First-principles data

According to LAK with a full core hole on r2SCAN geometries, an O atom (neighbours Ga at 1.80 Å (which has 4 O), Ga at 1.91 Å (5 O), In at 2.18 Å (5 O); 1.93 Å from the defect) at an O vacancy (charge +2; the missing O was bonded to 1 In, 2 Ga and 1 Zn; nearest metals Ga at 2.1 Å, In at 2.2 Å, Ga at 2.3 Å, Zn at 2.4 Å and Ga at 3.6 Å) in amorphous InGaZnO4 quenched at 270 K/ps (spectrum broadened by 1 eV, photon energies calibrated using the experimental ZnO peak) (remark: such values missed their lab check; a learned potential made the glass) has an onset of the O K-edge absorption (where the cross-section reaches 0.25 Mb) of 532.42 eV, a centroid of the O K-edge absorption (over 528 to 548 eV) of 538.27 eV and a peak energy of the O K-edge absorption (the only peak) of 534.3 eV.